{"formula": "wz-AlN:Ga,Lu with 12.5% Ga and 12.5% Lu as percentages of all cation sites", "case": "zero external stress, single Al₃₆Ga₆Lu₆N₄₈ SQS cell, lowest-lying free (unconstrained) switching path found, 48-f.u. cell", "xc": "HSE06 on r2SCAN+rVV10 geometries", "calculated Eg (at the transition state) [eV]": 4.2}
{"formula": "monoclinic ZrO₂, space group P21/c, doped with scandium (12.5% of cation sites) and containing 3.12% compensating oxygen vacancies", "case": "in-plane lattice fixed to the polar phase's (001) plane at -2% biaxial strain, most stable orientation of this phase, one Zr₂₈Sc₄O₆₂ special quasirandom structure", "xc": "r2SCAN+rVV10", "average Born effective charge of Sc [e]": 3.92, "average Born effective charge of Zr [e]": 5.25, "average Born effective charge of O [e]": -2.62}
{"formula": "gaseous InMe2(SiH3)", "case": "name: dimethyl(silyl)indium", "xc": "binary-encounter-Bethe (BEB) theory on G0W0 levels//ωB97X-D3(BJ)", "remark": "not checked against measurements", "Maxwellian electron-impact ionization rate coefficient at Te = 2 eV [m³/s]": 5.8e-16, "Maxwellian electron-impact ionization rate coefficient at Te = 3 eV [m³/s]": 4.3e-15, "Maxwellian electron-impact ionization rate coefficient at Te = 5 eV [m³/s]": 2.6e-14, "Maxwellian electron-impact ionization rate coefficient at Te = 10 eV [m³/s]": 1.2e-13}
{"formula": "the gas-phase abstraction TaH3Cp2 + CH3 → TaH2Cp2 + CH4", "xc": "ωB97X-D3(BJ)", "entropy of reaction at 298 K and 1 bar [J/(mol K)]": -1.4, "ΔZPE of reaction [kJ mol⁻¹]": 13.8}
{"formula": "(111)-oriented polar orthorhombic ZrO₂ (space group Pca2_1) between short-circuited (0001)-oriented ruthenium electrodes", "case": "6 cation planes thick, hcp Ru strained to fit the film, abrupt single-domain model, polarization counted from cubic fluorite, with 1/2 H added for each outermost cation at its top interface, polarized away from the top interface", "xc": "HSE06 band edges on the r2SCAN+rVV10 line-up", "remark": "this method missed its lab check", "n-type SBH (polarization away from the interface) [eV]": 2.14, "electron injection barrier at the electrode to which the polarization points [eV]": 2.27, "hole Schottky barrier height with polarization pointing away from the interface [eV]": 3.37, "EF − EV at the interface that the polarisation points towards [eV]": 3.23}
{"formula": "bare Ru(0001)", "case": "band of the antisymmetric C-H stretch of CH2 bonded to C and three Ru (one mode per cell) at the reacting site before the step Et* → CH2=CH2* + H* (earlier: Et is adsorbed alone), 1.0 nm² cell", "xc": "DFT-PBEsol", "remark": "not checked against measurements", "IR intensity per cell with the field normal to the surface [km/mol]": 0.0}
{"formula": "a shorted capacitor of polar (Pca21) ZrO2 (001) between Ti-ended TiN(111) electrodes", "case": "8 cation planes thick, rock-salt TiN strained to fit the film, abrupt single-domain model, polarization counted from cubic fluorite, with 1/2 O added and 1/2 H added for each outermost cation at its top interface, polarized away from the top interface", "xc": "LDA on r2SCAN+rVV10 geometries", "remark": "not checked against measurements; includes any change in the interface's reconstruction", "energy of OH addition to the stoichiometric interface with respect to O₂ and H₂ at 0 K, uncorrected [eV per OH added]": -6.18}
{"formula": "2H-aluminum nitride", "case": "Tc replacing Al (Tc_Al), charge -1, spin 5/2, about C3v symmetry, nucleus: N with 3 Al at 1.84 to 1.85 Å and 1 Tc at 2.14 Å, 2.14 Å from the atom with the most spin", "xc": "r2SCAN on HSE06 geometries", "CQ(¹⁴N) [MHz]": 0.38, "N↑ − N↓ in the atom's Voronoi cell [electrons]": 0.179}
{"formula": "trinickel silicide", "sg": "Pm-3m, no. 221", "case": "bound Ar–vacancy pair, with the vacancy on the Ni site,", "xc": "RPBE on rescaled r2SCAN geometries", "remark": "not checked against measurements; the lowest interstitial has a host atom off its site, which may take a high barrier to reach; in the undisturbed crystal it would dissolve less, bind to vacancies more strongly and perhaps move faster; the small cell strains the interstitial, raising its energy", "log10 of the vacancy concentration per host atom required to trap 50% of the Ar at 100 °C": -54.0, "log10 of the vacancy concentration per host atom required to trap 50% of the Ar at 400 °C": -29.6, "log10 of the vacancy concentration per host atom required to trap 50% of the Ar at 800 °C": -18.3}
{"formula": "conversion of adsorbed Ir(acac)3 into adsorbed Ir(CH₃C(O)CC(CH₃)O)(acac)2 plus adsorbed H on Ir(111) covered beforehand with 3.7 CH₃ per nm²", "case": "1.61 nm² cell, acac: acetylacetonate", "xc": "rev-vdW-DF2", "remark": "this method missed its lab check on clean surfaces' barriers; any barrier to entering the layer is left out", "ETS relative to the gas-phase reactant [eV]": -1.06}
{"formula": "low quartz (silica)", "case": "complex of Ge replacing Si and Al replacing Si (Ge_Si–Al_Si), M_tot = 1 μ_B at q = 0, M_tot = 0 μ_B at q = -1", "xc": "DD-r2SCAN", "configuration coordinate displacement ΔQ for the 0/-1 transition [amu^½ Å]": 2.45, "max. atomic displacement, 0/-1 [Å]": 0.18}
{"formula": "gaseous BMe2(SiMe3)⁻", "case": "doublet, anion of: dimethyl(trimethylsilyl)borane", "xc": "ωB97X-D3(BJ)", "remark": "more diffuse functions might bind the anion more; the ion is at best metastable", "B partial atomic charge (Hirshfeld) [e]": -0.15, "stockholder (Hirshfeld) charge on each methyl ligand [e]": -0.24, "Hirshfeld group charge on the trimethylsilyl (TMS) ligand [e]": -0.38, "Hirshfeld spin on B": 0.50, "Hirshfeld fragment spin population per methyl ligand": 0.11, "Hirshfeld spin population on the trimethylsilyl ligand": 0.28}
{"formula": "amorphous GaZnO_x (Ga/Zn = 2/1)", "case": "Zn atom (bonded to 4 O and 1 H; to 4 O without the defect; 2.19 Å from the defect) at an O vacancy with one H 2.3 Å away (charge -1; as H on metal; the missing O was bonded to 2 Ga and 1 Zn; the metals nearest to the vacant site are Zn at 1.2 Å, Ga at 1.7 Å, Ga at 2.5 Å, Ga at 3.0 Å and Ga at 3.1 Å)", "xc": "DFT-r2SCAN", "remark": "such values missed their lab check; a learned potential made the glass; metals trap two of the electrons", "nuclear quadrupole coupling constant C_Q of ⁶⁷Zn [MHz]": -19.2, "electric field gradient asymmetry parameter": 0.44}
{"formula": "fully strained Si₀.₅Ge₀.₅ epilayer on (001)-oriented silicon", "case": "Ge atom (bonded to 3 Si at 2.40 to 2.55 Å; 2.1 Å from the defect's centre; 7.7 Å into the Si0.5Ge0.5 from the other interface) at a Si vacancy (charge 0; 7.7 Å into the Si0.5Ge0.5 from the interface) in a stack", "xc": "r2SCAN ΔSCF on HSE06 geometries", "remark": "atoms' shifts narrowly missed their lab check; one small model of the interface", "EB(Ge 2p) − ⟨EB⟩(Ge 2p inside defect-free Si₀.₅Ge₀.₅) [eV]": -0.20}
{"formula": "the reaction Ru(dmbd)(CO)3* → Ru(CH3C(CH2)C(CH2)CH2)(CO)3* + H* on Al-terminated RuAl(100) precovered with 1.2 dmbd per nm²", "case": "1.61 nm² cell, dmbd: 2,3-dimethylbutadiene", "xc": "RPBE//rev-vdW-DF2", "remark": "the barrier may be far too high, as the path may not begin at the reactant's lowest pose; any barrier to entering the layer is left out", "ETS relative to the gas-phase reactant [eV]": 2.20}
{"formula": "zinc-blende InP", "sg": "F-43m", "case": "N on P's site next to O on P's site, charge +1, atom: N with 4 In at 2.19 to 2.28 Å, part of the defect", "xc": "PBEsol ΔSCF on r2SCAN geometries", "remark": "such values missed their lab check; one k-point can split like atoms by about 0.3 eV", "N 1s XPS chemical shift vs. N on the P site (q = 0) [eV]": 0.32}
{"formula": "amorphous In-Ga-Zn oxide (In:Ga:Zn = 1:3:6)", "case": "O atom (neighbours Ga at 1.82 Å (which has 4 O), Ga at 1.85 Å (4 O), Zn at 2.16 Å (3 O); 2.55 Å from the defect) at an O vacancy holding one H (charge -1; as H on metal; the missing O was bonded to 4 Zn; nearest metals Zn at 1.6 Å, Zn at 1.8 Å, Zn at 1.8 Å, Zn at 2.3 Å and Zn at 3.1 Å)", "xc": "LAK on r2SCAN geometries", "remark": "such values missed their lab check; a learned potential made the glass; metals trap two of the electrons, and in HSE06 such forms are almost never as stable as charge +1", "¹⁷O quadrupole coupling C_Q (eQV_zz/h) [MHz]": 4.77, "electric field gradient asymmetry parameter": 0.32}
{"formula": "short-circuited CoSi₂(001)/Hf₀.₅Zr₀.₅O₂(001)/CoSi₂(001) capacitor with a ferroelectric Pca2_1 film and Si-terminated electrodes", "case": "8 cation planes thick, ordered alloy, fluorite-type CoSi2 strained to fit the film, abrupt single-domain model, polarization counted from cubic fluorite, with 1/2 N added for each outermost cation at its top interface, polarized toward the top interface", "xc": "TASK on r2SCAN+rVV10 geometries", "remark": "the same calculation in HSE06 missed its lab check; the electrode is strained by up to 5.1%", "n-type SBH (polarization away from the interface) [eV]": 1.79, "electron injection barrier at the electrode to which the polarization points [eV]": 1.30, "hole Schottky barrier height with polarization pointing away from the interface [eV]": 3.54, "EF − EV at the interface that the polarisation points towards [eV]": 4.02}
{"formula": "elementary step Mo(NH₂)(PF₃)₅* → Mo(PF₃)₅* + NH₂* on the Mo/N termination of β-Mo₂N(001)", "xc": "optB88-vdW//rev-vdW-DF2", "remark": "this method puts whole depositions too far uphill", "reaction energy for separately adsorbed reactants and products [eV]": -1.33}
{"formula": "a-GeSe₂", "case": "reaction Ge-Se + HCl → Ge-Cl + H-Se of one molecule with one Ge-Se bond, one bond chosen as representative, 2.36 Å long, coordination 4 Se at the attacked Ge and 2 Ge at the leaving Se, angle at that Se 102°", "xc": "r2SCAN on r2SCAN+rVV10 geometries", "remark": "the same calculation in r2SCAN+rVV10 missed its lab check on reaction energies; a learned potential made the glass", "ΔE_rxn (vs. free molecule + empty glass, negative = favourable) [eV]": 0.68}
{"formula": "the gas-phase dissociative electron attachment e⁻ + SiCl3(hmds) → SiCl3 + hmds⁻", "case": "hmds: bis(trimethylsilyl)amido", "xc": "ωB97M-V//ωB97X-D3(BJ)", "remark": "not checked against measurements", "thermodynamic energy threshold E_thr at 0 K [eV]": 2.31}
{"formula": "fluorinated (-111)-oriented slab of monoclinic ZrO₂ with 18.0 × 10¹⁴ fluorine atoms per cm²", "case": "top Zr atom (originally bonded to 6 F; already out on the surface, 6.4 Å from its lattice site) carrying 3 CH3COO (the surface has 3 F fewer), surface: rebuilt, cell area: 1.33 nm²", "xc": "r2SCAN+rVV10", "remark": "includes a rearrangement of the surface; the surface has many rebuilt forms, and lower ones may exist; the surface is metastable, as it has a lower form", "Bader atomic charge of Zr [e]": 2.83, "net Bader charge of all ligands [e]": -1.93, "outward movement of the Zr atom [Å]": -0.38, "shortest bond length between the Zr atom and the surface [Å]": 2.09, "remaining back-bond count of the Zr atom to the surface": 2}
{"formula": "initially bare m-WO₃(001) after substitution of 3.7 O/nm² by 2 F per O removed", "case": "1.08 nm² slab cell", "xc": "r2SCAN+rVV10", "remark": "a rebuilt layer, which a real surface needn't reach; from a provisional projection", "average W-O back-bond ICOHP before surface modification (bonds that stay intact, surface W that receives 1 added F) [eV]": -6.72, "back-bond strength as mean ICOHP after modification, intact W–O bonds of surface W bonded to 1 added F [eV]": -6.98}
{"formula": "reaction Mo((CH3)3CN)2Cl2* → Mo((CH3)3CN)2Cl* + Cl* on Mo(110) precovered with 9.1 NH per nm²", "case": "slab cell with a surface area of 1.75 nm²", "xc": "harmonic transition-state theory on optB88-vdW//rev-vdW-DF2", "remark": "the same calculation in rev-vdW-DF2 missed its lab check on clean surfaces' barriers; the layer rearranges into a higher form than its reference, and a lower one may exist; the layer has a lower arrangement that the search missed; the barrier may be far too high, as the path may not begin at the reactant's lowest pose; no saddle was found on the path; may be too fast, as any rise to the separated fragments isn't counted", "log10 k_fwd (s⁻¹) at 200 °C": 10.5, "log10 k_fwd (s⁻¹) at 300 °C": 11.1, "log10 k_fwd (s⁻¹) at 400 °C": 11.5}